Computed values

PBEsol gives Al2Ga2InP5 in R3m (+1.5% biaxial strain in the (11-20) plane) a lattice constant a of 3.949 Å, a lattice constant c of 48.80 Å, a density of 3.543 g/cm³, a mean distance to the nearest neighbour of 2.396 Å, a shortest distance from P to its first shell of neighbours of 2.376 Å and a longest distance from P to its first shell of neighbours of 2.563 Å.

PBE predicts that Al2NiTi in I4/mmm (+4.5% uniaxial strain along [001]) has a lattice constant a of 4.232 Å, a lattice constant c of 6.364 Å, a density of 4.677 g/cm³, a mean distance to the nearest neighbour of 2.647 Å, a shortest distance from Ti to its first shell of neighbours of 2.647 Å and a longest distance from Ti to its first shell of neighbours of 2.647 Å.

PBE gives Cu3Co5 in P-6m2 (-2.4% biaxial strain in the (0001) plane) a lattice constant a of 2.455 Å, a lattice constant c of 16.82 Å, a density of 9.181 g/cm³, a mean distance to the nearest neighbour of 2.455 Å, a shortest distance from Cu to its first shell of neighbours of 2.455 Å and a longest distance from Cu to its first shell of neighbours of 2.601 Å.

PBE predicts that a sheet of SnPtS3Se (+3% uniaxial strain along a shortest lattice vector) has a lattice constant a of 3.795 Å, a lattice constant b of 6.326 Å, a mean distance to the nearest neighbour of 2.459 Å, a height between the outermost atoms of 2.776 Å, a shortest distance from Se to its first shell of neighbours of 2.528 Å and a longest distance from Se to its first shell of neighbours of 2.705 Å.